- KAcPb2 (space group Fm-3m), (311) surface: r2SCAN+rVV10 (remark: perhaps lowered by a distortion) γ_surf 0.63 J m-2
- CsTi3Bi5 (space group P6/mmm), (0001) surface: PBE γ_surf 0.13 J m-2
- InPbI₃ (space group Cmcm): HSE06 mean atomic volume 42.5 Å³/atom
- SnS doped to 10^18.5 cm⁻³ with thallium, grown at 300 °C in 10^−2 bar of hydrogen with the anion chemical potential a fraction 1 of the way from the anion-poor to the anion-rich limit, and subsequently annealed at 250 °C: our DFT code (r2SCAN) (remark: hydrogen from H2 or its compound with the anion, whichever gives it the lower chemical potential; an upper limit) log10(compensating charge concentration [cm^-3]) 12
- AuBaSb (space group P6₃/mmc): r2SCAN+rVV10 surface energy of the most stable facet and termination 0.68 J m-2
- cation-first junction between Si₅Ge₃ and underlying GaIn₃As₄ held at −1.2% strain: VASP (PBE) (remark: positive if it keeps its carrier in the second material) valence band edge offset -0.312 eV, ΔE_c 0.414 eV
- C: diamond with 1 C and 3 H added, in charge state +1, structure 586969: our DFT code (PBEsol) energy change from the start -0.02 eV
- BeLiAs (space group P4/nmm): HSE06 theoretical bandgap 1.58 eV
- AgCdInS3 (space group R3m): a fit to the RPA's screening (on r2SCAN's bands) inverse screening length 1.26 Å⁻¹
- Ni₃Sc (space group R-3m), Hᵢ: r2SCAN E_bind (single H interstitial) -0.03 eV, ΔV on adding one H atom 3.1 Å3, H-induced change in net cell magnetic moment (one atom added) -0.53 Bohr magnetons
- TiC on GaN with a 14-plane AlN interlayer (strain −0.4%, indium in plane no. 2 of the channel): PBEsol (remark: planes in order from the GaN) areal carrier density 22.5 10¹²/cm², φ_b,mean 2.14 eV, smallest buckling amplitude among the nitride planes 0.57 Å, depth of the channel electron gas 3.60 Å, subband spacing 0.876 eV
- Be₃Ni₃Tb₂ (space group Amm2): PBEsol ΔH_f -0.29 eV atom⁻¹
- AlGaS₃ (space group Cc): HSE06+D3 theoretical bandgap 3.54 eV
- Cu2BeS2 (space group P41212): r2SCAN ΔH_f -0.54 eV atom⁻¹
- PtSiS (space group P2₁3): r2SCAN mean atomic volume 16.3 Å³/atom
- Ti₂YSi (space group Cmcm): r2SCAN ΔH_f -0.54 eV atom⁻¹